Formula  Space group  Functional  Result
La4Ir4Ge3  C2/c  r²SCAN  mean Bader charge (La) 1.46 e; mean Bader charge (Ir) -1.32 e; mean Bader charge (Ge) -0.19 e
SrPd3Au9  C2/m  r²SCAN  mean Bader charge (Sr) 1.51 e; mean Bader charge (Pd) -0.02 e; mean Bader charge (Au) -0.16 e
ζ′-Au<sub>5</sub>Sn  -  r²SCAN  mean Bader charge (Au) -0.18 e; mean Bader charge (Sn) 0.88 e
MgThNpO6  P-31c  r2SCAN+U  mean Bader charge (Mg) 1.76 e; mean Bader charge (Th) 2.86 e; mean Bader charge (Np) 2.82 e; mean Bader charge (O) -1.24 e
Ca2ScNi9  R-3m  r²SCAN  mean Bader charge (Ca) 1.25 e; mean Bader charge (Sc) 1.66 e; mean Bader charge (Ni) -0.46 e
Mg<sub>2</sub>AgSn  P2<sub>1</sub>/m, #11  r²SCAN  mean Bader charge (Mg) 1.51 e; mean Bader charge (Ag) -1.61 e; mean Bader charge (Sn) -1.42 e
SrAg<sub>4</sub>Sn  F-43m, #216  r²SCAN  mean Bader charge (Sr) 1.37 e; mean Bader charge (Ag) -0.25 e; mean Bader charge (Sn) -0.36 e
LaAgSnTe<sub>3</sub>  P2<sub>1</sub>/m, #11  r2SCAN+rVV10  mean Bader charge (Ag) 0.06 e; mean Bader charge (La) 1.69 e; mean Bader charge (Sn) 0.77 e; mean Bader charge (Te) -0.84 e